First-principles data

crystal; system; theory; remark; energy of the desorbed gaseous product relative to its adsorbed state [eV]
hydroxylated (0001) surface of α-quartz SiO₂ with 9.7 geminal silanol groups nm⁻²; etch step (*O)2Si(OH)2 + HF(g) + HF(g) → (*O)SiF(OH)2 + *OH + HF(g) (HF breaking the Si-O back bond, with a second HF as the proton's relay), surface area of 1.44 nm² per cell; r2SCAN+rVV10; "not checked against measurements; a better way to the gas may need less"; 0.53